Computed values

With rev-vdW-DF2, we obtain for the band of the O-H stretch of hydrogen-bonded OH bonded to Si (one mode per cell) at the reacting site before the step O-HfCl3* + N2H4 → O-HfCl2(NHNH2)* + HCl (earlier: HfCl4 binds at O-H and loses Cl as HCl) on α-cristobalite SiO2(101) with a single-silanol density of 4.9 nm⁻² (1.6 nm² cell) (remark: not checked against measurements) an IR intensity per cell with the field normal to the surface of 120 km/mol.